DFT results

Formula	Space group	Case	Functional	Calculated bandgap energy [eV]	observed
A15 Mo3Pt	Pm-3n	at 10 GPa	DFT-HSE06	0.00	Mo3Pt (A15, Pm-3n) at ambient pressure: band gap 0 eV (a metal, no gap)
MoAu5	P-62m	-1% (0001) biaxial strain	PBEsol+DMFT	0.00	-
Hf4NbGa3	I4/mmm	-	PBEsol+DMFT	0.00	-
BaAs2O6	C2/c	under uniaxial strain of +1.5% in the [001] direction	DFT-r2SCAN	3.62	-
K2AlF6	P-3m1	at 15 GPa	OFR2	0.00	-
Ir6InAl	P4/mmm	-	DFT-HSE06	0.00	-
NiCo4Ge2	R-3m	+0.75% (0001) biaxial strain	DFT-HSE06	0.00	-
CsBaTeF	P4/nmm	-	rSCAN	1.58	-
Zn4S2SeTe	P3m1	under uniaxial strain of -1% in the [0001] direction	HSE06@PBE	1.18	-
C14H8O2	P21/c	-	SCC-DFTB+LJ (tight binding)	3.11	-
ScB3N4	Amm2	-	DFT-r2SCAN	2.43	-
Sc5Cu4Al	P4/mmm	+4.5% uniaxial strain along [100], other dimensions held	DFT-r2SCAN	0.00	-